Calculated properties

Q: What does PET-MAD-S 1.6 (machine-learned potential) give for Sb substituting for Re in CsGaRe2O6 (space group P4/mmm) (1 in 6)?
A: The substitution energy is 1.34 eV.